Simulation summary

At the vdW-DF-C09 level, orthorhombic SbBN2 (Amm2) shows a hole mass (harmonic mean over directions) of 1.577 m_e.
According to HSE06@PBE, monoclinic In3BP4 (Pm) has a calculated smallest direct gap of 0.786 eV.